crystal, space group, expt., functional, remark, formation energy [eV/atom]
Al2IrRh, No. 225, -, PBEsol, -, -1.01
AlCu2, No. 11, "AlCu2 (phase not stated): formation enthalpy = -16.5 kcal/mol, or -0.239 eV/atom (298 K)", PBEsol, -, -0.19
Ge2BiInTe5, No. 8, -, HSE06, -, -0.15
PtTl2IBr5, No. 107, -, SCAN+rVV10, -, -0.83
NaLiMgCl4, P2/m, -, PBEsol, -, -1.90
La2TeSeO6F2, P1, -, r2SCAN, -, -2.58
Cd3Hg3Se2Te3S, Cm, -, MS1, doubtful: it includes the strain energy of another functional's geometry, -0.36
InSrNaF6, No. 149, -, r2SCAN, -, -3.33